Computed values

When GaCl3 adsorbed on amorphous SiO<sub>2</sub> with 4.1 OH/nm² (A = 1.45 nm², P = 10 Pa) is calculated with transition-state theory on rev-vdW-DF2//r²SCAN+rVV10 (remark: not checked against measurements; one patch of a glass that a learned potential made; the slab has a lower form), the log10 of the equilibrium fractional coverage by the intact molecule, ignoring reactions (250 °C) is -2.6.